PaLa3Rb4Te8 [R-3m]
functional: r2SCAN+rVV10
electronic density of states N(EF) with SO coupling: 0.42 per eV per atom

Ga4IrNiSc2 [Amm2]
functional: r2SCAN
electronic density of states N(EF) with SO coupling: 0.50 per eV per atom